{"formula": "Ba6Al4(B6O13)(B6O14)(BO3)2", "sg": "P-1, no. 2", "xc": "r2SCAN0", "calculated minimum direct band gap [eV]": 7.35}